DFT results

an adlayer of NH2 on Ni(111), 0.85 nm² cell by rev-vdW-DF2 (remark: not checked against measurements) → average formation energy per adsorbate with respect to NH3 and H2 gases, 9.4 adsorbates/nm² -0.24 eV
dissociation of adsorbed SiF3N(CH3)2 into adsorbed N(CH3)2 and SiF3 on the Si-terminated NiSi2(111) surface by harmonic transition-state theory on RPBE//rev-vdW-DF2 (remark: the reactant is unbound in this method, so this means little) → decadic logarithm of the forward rate coefficient in s⁻¹ at 200 °C -1.5, decadic logarithm of the forward rate coefficient in s⁻¹ at 300 °C 0.6, decadic logarithm of the forward rate coefficient in s⁻¹ at 400 °C 2.0
one Cs atom on a free-standing 1H-WSe2 monolayer with a top-bottom Se vacancy pair at the closest possible separation by HSE06+rVV10 on r2SCAN+rVV10 geometries (remark: not checked against measurements) → out-of-plane migration barrier through the layer from the landing site 5.39 eV
amorphous TiO2 (4.1 OH per nm²) that has undergone O-H* + MoOF4 → O-MoOF3* + HF, reaction MoOF3* + H2 → MoHF3(OH)*, 10 Pa gas pressure, 1.46 nm² cell by transition-state theory on rev-vdW-DF2//r2SCAN+rVV10 (remark: not checked against measurements; one patch of a glass that a learned potential made; the product can fall back, so it assumes a further step that takes 1 s; the reference surface relaxed to a lower form; with estimated vibrations) → log10 of the net rate per site in s⁻¹ at 150 °C, for this reaction in the absence of competing ones -23.2, log10 of the net rate per site in s⁻¹ at 250 °C, for this reaction in the absence of competing ones -21.0, log10 of the net rate per site in s⁻¹ at 350 °C, for this reaction in the absence of competing ones -19.5, log10 of the net rate per site in s⁻¹ at 450 °C, for this reaction in the absence of competing ones -18.4
magnesium monoxide, C incorporated on the O sublattice (C_O), atoms exchanged with reservoirs of the pure elements by HSE (remark: not checked against measurements) → defect formation energy ΔH_D,q (q = -2, E_F = E_V) 18.59 eV
ordered Hf0.5Zr0.5O2 [No. 2], Si incorporated on the Zr sublattice (Si_Zr), alloy with ordered site occupancies by r²SCAN → r_min(Si–O), charge state q = -1 1.68 Å, Si off-site displacement, q = -1 0.58 Å, r_min(Si–O), charge state q = -2 1.77 Å, Si off-site displacement, q = -2 0.48 Å
germanium, vacancy–F complex (V_Ge–F_i), μ_tot(q = 0) = 1 μB, μ_tot(q = -1) = 2 μB by HISS (remark: the spin is unsure; such values missed their lab check) → emission bandwidth at 0 K for electron capture by a center of charge 0 0.09 eV, photoluminescence linewidth at 0 K for recombination of a valence-band hole with the defect in charge state -1 0.07 eV
aqueous-phase attack of the HF2⁻ ion that cleaves the Si–N bond of Si(NH2)3-NHSiH3 (a cluster representing silicon nitride), microsolvated by 3 extra waters, 1 mol/L etchant, associative route, not the most favorable path found by r2SCAN-D4/SMD//B3LYP-D4 (remark: this method missed its lab check; ωB97M-V's Si-N barriers are far below those from measured etch rates) → overall free-energy barrier ΔG‡ (25 °C, largest climb from the reactants or any earlier minimum) 65.9 kJ/mol
cluster of 4 Mn atoms on Ru(0001), non-reacted adsorption configuration by r2SCAN+rVV10 (remark: this method missed its lab check) → energy of the heaped or upright form less the flat-lying form 1.88 eV
Mo(110) with one threefold-site O atom per two top-layer Mo atoms (2×1 periodicity), B atom (in BH2; bonded to 2 H, and to O of the surface) of reacted B2H6 (split into B2H5 (on Mo and O) and H (on Mo)), θ = 0.89 nm⁻² by PBEsol ΔSCF on r2SCAN+rVV10 geometries (remark: its lab check passed, but had no case like this; other products may be lower) → E_B(B 1s) (E_F = 0, calibrated to one experimental line) 189.90 eV
La,Nb-codoped polar orthorhombic Hf0.5Zr0.5O2 (Pca2₁) with 12.5% La and 12.5% Nb on the cation sites, 0 GPa, Hf12Zr12La4Nb4O64 quasirandom supercell, single configuration by LDA (remark: not checked against measurements; uncertain, as one strain is very soft) → VRH bulk modulus 185 GPa, G_H 93 GPa
Ru incorporated on an interfacial Al lattice site in a commensurate RuAl(110)/Ti(0001) heterostructure, area per antisite 1.26 nm², commensurate at 10:18 surface cells, twist angle of 5.3°, in-plane strains of -2.2% and -4.2% in Ti by RPBE (remark: the same calculation in r2SCAN missed its lab check; an idealized interface, with no sites tried inside the Ti; a lower structure may exist; a lower, rearranged form isn't counted; the conductor would break within itself first) → Rice-Wang change in the work of separation per antisite atom, antisite on the Ti fracture surface (negative if embrittling) 1.28 eV
zinc and zirconium co-doped zinc blende GaN, 8.33 at.% Zn and 8.33 at.% Zr on the cation sublattice, 0 GPa, Ga40Zn4Zr4N48 quasirandom supercell, single configuration by HSE06 on r2SCAN+rVV10 geometries (remark: not checked against measurements) → E − E_wz 15.9 meV per formula unit
gas-phase dissociative electron attachment e⁻ + InMe2(CF3) → InMe(CF3)⁻ + CH3 by B2GP-PLYP-D3(BJ)//ωB97X-D3(BJ) (remark: not checked against measurements) → thermochemical threshold at 0 K 0.56 eV
gas-phase dissociative electron attachment e⁻ + ZnMe(SH) → Zn(SH)⁻ + CH3 by PBE0-D3(BJ)//ωB97X-D3(BJ) (remark: not checked against measurements) → thermochemical threshold at 0 K 1.35 eV
SiCl4 on Si(100)-(2×1) where every dimer carries one NH2 on one atom and one H on the other, the NH2 always on the same side of the row, coverage 0.85 × 10¹⁴ cm⁻², molecular state by HSE06-D3//r2SCAN+rVV10 (remark: not checked against measurements) → electronic adsorption energy ΔE_ads, exothermic negative -0.56 eV
cubic diamond (carbon), substitutional Ni (Ni_C), μ_tot(q = -1) = 3 μB, μ_tot(q = -2) = 2 μB by DD-r2SCAN + one-dimensional multiphonon theory with HSE06 coupling (remark: the carrier changes its orbital on the way; from an extrapolated curve; other routes probably dominate; such values missed their lab check badly, and real capture can be far faster) → electron capture cross section by direct multiphonon emission at 300 K for the defect in charge state -1 2.4e-22 cm²
TiN(111), with a full layer of O in the places of the next N, and H on one O in three, F atom (bonded to Ti of the surface; accepting an H bond from O) of reacted NF3 (split into F2N (on Ti) and F (on Ti)), coverage 1.08 per nm² by r2SCAN on r2SCAN+rVV10 geometries (remark: an idealized termination; other products may be lower) → initial-state Bader charge of F (no core hole) -0.65 e, Bader charge of F with the core hole (hole charge included) 0.01 e, gain in QTAIM electron population of the adsorbate due to the core hole (exaggerates the charge transfer) 0.42
the gas-phase dissociative ionization e⁻ + P(OEt)3 → P(OEt)2⁺ + OEt + 2 e⁻ by PBE0-D3(BJ)//ωB97X-D3(BJ) (remark: not checked against measurements; a structure keeps a stray imaginary mode) → thermochemical threshold at 0 K 10.02 eV
TiO2 in its rutile form, (101) film strained 50% of the way to the lattice of WO2, space group P1, the ideal rutile cell's axes by LDA (remark: the same calculation in PBEsol on the r2SCAN+rVV10 structure missed its lab check) → ε_∞,aa 6.94, b-axis optical permittivity 7.14, electronic (ion-clamped) permittivity along c 8.83
the gas-phase ion-pair formation e⁻ + NiF(acac) → Ni(acac)⁺ + F⁻ + e⁻, acac: acetylacetonato by ωB97M-V//ωB97X-D3(BJ) (remark: not checked against measurements) → thermochemical threshold at 0 K 8.54 eV
the aqueous cleavage of the Si-O bond of Si(OSi(OH)3)(OH)2-OSi(OH)3 (a cluster model of SiO2) by HF, 3 further explicit waters, etchant at 1 mol/L, associative path by LC-ωPBE-D3(BJ)/SMD//B3LYP-D4 (remark: this method missed its lab check) → overall free-energy barrier ΔG‡ (25 °C, largest climb from the reactants or any earlier minimum) 53.9 kJ/mol, log10(k_Eyring/s⁻¹) per bond at 25 °C with 1 mol/L etchant 3.3
the aqueous cleavage of the B-N bond of B(OH)2-NHSiH3 (a cluster model of SiBN) by acid hydrolysis with H3O⁺, 3 further explicit waters, etchant at 1 mol/L, associative path by r2SCAN-D4/SMD//B3LYP-D4 (remark: this method missed its lab check) → overall free-energy barrier ΔG‡ (25 °C, largest climb from the reactants or any earlier minimum) 51.2 kJ/mol, log10(k_Eyring/s⁻¹) per bond at 25 °C with 1 mol/L etchant 3.8
WCl6 adsorbed on the hydroxylated monoclinic ZrO2 (-111) surface (4.5 bridging OH/nm²), coverage 0.75 per nm², reacted: split into WCl5 (on O and Zr) and Cl (on Zr), 1 W-Cl bond opened by HSE06-D3//r2SCAN+rVV10 (remark: not checked against measurements; other products may be lower) → energy of reactive adsorption from the gas phase, negative for exothermic adsorption -4.11 eV